Calculated properties

With ωB97X-D3(BJ), we obtain for gaseous thd (name: the neutral radical of the 2,2,6,6-tetramethyl-3,5-heptanedionato ligand) a Hirshfeld partial charge on the CH unit of 0.08 e, a net spin population on each CH$_3$ unit in the Hirshfeld (stockholder) scheme of 0.00, a lowest Hirshfeld spin population on one C atom that bears no H of 0.00, a highest Hirshfeld spin population on one C atom that bears no H of 0.02, a minimum O atomic spin population (Hirshfeld) of 0.16 and a maximum Hirshfeld net spin (α − β) at any one oxygen centre of 0.20.
Calculations on gaseous CF2=CH⁻ (singlet, anion of: 2,2-difluorovinyl radical) with ωB97X-D3(BJ) yield a Hirshfeld partial charge on the CH unit of -0.58 e, a q$_{Hirshfeld}$ of the C atom not bonded to H of -0.06 e, a least positive Hirshfeld partial charge among the fluorine atoms of -0.19 e and a maximum Hirshfeld partial charge among the F atoms of -0.17 e.